Computed values

The (110) surface of Ta2NbRu3 intermetallic (No. 123) (4.3-Å-thick slab) was studied in PBEsol, where its specific surface energy equals 2.6 J/m^2.
Within PBE, the (010) surface of PdNiSi2 (Pmn21) (10.7 Å film) (remark: doubtful: it includes the strain energy of another functional's geometry) is found to have a specific surface energy of 1.6 J/m^2.
The (11-20) surface of CoAg intermetallic (No. 166) (5.3-Å-thick slab) was studied in MACE-MPA-0 (machine-learned potential), where its specific surface energy equals 1.0 J/m^2.
the epsilon-Au3In(100) surface (7.1-Å-thick slab) was studied in PBE (remark: doubtful: it includes the strain energy of another functional's geometry), where its specific surface energy equals 0.7 J/m^2.